[DFT-r2SCAN] Na2PtPb3 [Cmcm]: net magnetic moment μ = 0.00 μB/atom
[r2SCAN+rVV10] monoclinic Cs2CuO3 [C2/c, no. 15]: net magnetic moment μ = 0.50 μB/atom
[DFT-PBE] L21 Ru2TiSi: bulk modulus = 246 GPa
[DFT-r2SCAN] monoclinic RbPdAuCl4 [C2/c, no. 15]: net magnetic moment μ = 0.00 μB/atom